crystal & case & method & remark & result \\
\hline
pristine monoclinic HfO$_{2}$($\bar{1}$11) & N atom (in C2H6N; bonded to 2 C, and to Hf of the surface) of the adsorbed product of the step Sn(NMe2)4 → Sn(NMe2)3* + NMe2*, at a coverage of 0.76/nm² & r2SCAN ΔSCF on r2SCAN+rVV10 geometries & not checked against measurements; the product may have lower forms & ΔE$_{B}$(N 1s) vs. gas-phase Sn[N(CH3)2]4 (N bonded to 2 C and Sn) -1.25 eV; N 1s core-electron binding-energy shift excluding final-state relaxation, relative to N coordinated by 2 C and Sn in gas-phase Sn(NMe₂)₄ -0.24 eV; final-state effect in the N 1s core-level binding energy shift with respect to N coordinated to 2 C and Sn in gas-phase TDMASn -1.01 eV \\
the reaction CH3CH(CH3)OH* → CH3CH(CH3)O* + H* on Ru(0001) precovered with 1.3 dmpd per nm² & 1.59 nm² cell, dmpd: 2,4-dimethylpentadienyl & harmonic transition-state theory on r2SCAN+rVV10//rev-vdW-DF2 & the same calculation in rev-vdW-DF2 missed its lab check on clean surfaces' barriers; may be too fast, as any rise to the separated fragments isn't counted & log10 k$_{fwd}$ (s⁻¹) at 200 °C 8.5; log10 k$_{fwd}$ (s⁻¹) at 300 °C 9.3; log10 k$_{fwd}$ (s⁻¹) at 400 °C 9.8 \\